Compound	System	Method	Remark	log10(R_W(110)/R_Si3N4) for uptake at 150 °C	log10(R_W(110)/R_Si3N4) for uptake at 350 °C
bare W(110) versus amorphous Si3N4 with 4.3 NH2 and 4.3 NH per nm²	initial uptake of HfCl4 after the inhibitor butanoic acid (100 Pa; a layer with a one-molecule gap in each cell wherever it stays), precursor at 10 Pa	transition-state theory on r2SCAN+rVV10 (no better than guessing on published processes)	this method missed its lab check on sticking probabilities; first steps on ideal surfaces, not a film's selectivity; one patch of a glass that a learned potential made; the slab has a lower form; this approach missed its lab check on selectivity; uptake on W(110) is rough	0.0	5.5